First-principles data

LDA predicts that Cd substituting for Au (7-fold site) in Au2SnBi2 (P-1) (1 in 12) has a density of states within about 0.4 eV of the Fermi level of 0.449 states/eV per atom.